Simulation summary

| Compound | Symmetry | Method | Total magnetic moment per atom [μB per atom] |
|---|---|---|---|
| Ba2Hf3O8 | Cmmm | DFT-PBE | 0.00 |
| LaZnBiSb | P4/nmm | DFT-r2SCAN | 0.00 |
| LiZnAl3P4 | P-42m | r2SCANh | 0.00 |
| LiCr2O4 | Pmc2_1 | r2SCAN+U | 0.71 |
| Cr5Ga | C2/m | r2SCAN+rVV10 | 0.00 |
| YFe2O4 | P2/m | r2SCAN+U | 0.00 |
| La2CI2 | P-3m1 | r2SCAN+rVV10 | 0.00 |
| RaCd2I4F2 | R-3m | r2SCAN+rVV10 | 0.00 |
| VReRuGe | F-43m | DFT-r2SCAN | 0.00 |
| SrZnSb2 | Pnma | DFT-PBE | 0.00 |
| ThRhSi | I41md | DFT-r2SCAN | 0.00 |
| ZrNBr | R-3m | vdW-DF3-opt2 | 0.00 |
| K2Ni3S4 | Fddd | DFT-PBE | 0.00 |
| BaMg2HgCd | I4mm | DFT-r2SCAN | 0.00 |
| Mn2F5 | C2/c | r2SCAN+U | 0.00 |
| TlZnVO4 | P63 | DFT-r2SCAN | 0.00 |
| CsAgCl2 | Cmcm | DFT-PBE | 0.00 |
| Hf2Pt3Al3 | P63/mmc | DFT-PBE | 0.00 |
| IrSbTe | P2_13 | DFT-PBE | 0.00 |
| Sc4Be3Ge4 | P3m1 | DFT-r2SCAN | 0.00 |
| TaVBr6 | P-31m | r2SCAN+rVV10 | 0.00 |
| Sr4CoO5 | Pmmn | DFT-r2SCAN | 0.00 |
| KAlCr2O8 | R-3 | DFT-r2SCAN | 0.00 |
| Ba3ScSe4F | I4/mcm | DFT-r2SCAN | 0.00 |